At the GGA-PBEsol level, RhPtAl2 (space group C2/m) shows a theoretical band gap of 0.0 eV.
According to WC, ZrSe2 (space group Fm-3m) has a mean Fermi velocity of 3.577 10⁵ m/s.